Simulation summary

Calculations on Pb3CdTe4 [R-3m, rhombohedral] ((0001) biaxial strain, ε = -1.2%) with GFN1-xTB (tight binding) yield an energy relative to the unstrained cell of 1.899 meV/atom and a mean in-plane stress, positive in tension of -0.835 GPa. Calculations on ordered PbMg3Se2Te1.5S0.5 [Fmm2, orthorhombic] ((001) biaxial strain, ε = -3%) with CHGNet 0.3.0 (machine-learned potential) yield an energy relative to the unstrained cell of 2.862 meV/atom and a mean in-plane stress, positive in tension of -0.519 GPa. Calculations on SrAg2SnS3Se [P1] (-1.5% uniaxial strain along [010]) with PET-OMat-S (machine-learned potential) yield an energy relative to the unstrained cell of 0.425 meV/atom and a uniaxial stress, positive in tension of -0.366 GPa. Calculations on Ti2CN [C2/m] (+1.5% uniaxial strain along [100]) with GFN1-xTB (tight binding) yield an energy relative to the unstrained cell of 2.357 meV/atom and a uniaxial stress, positive in tension of 4.786 GPa.